Simulation summary

Within r2SCAN meta-GGA, Cu at the Σ3 (110) twist grain boundary in bcc Mo (1.19 solute atoms per nm²) (remark: this method missed its lab check) is found to have a segregation energy at the most stable site, relative to the most stable site in bulk Mo (negative = bound) of -0.29 eV.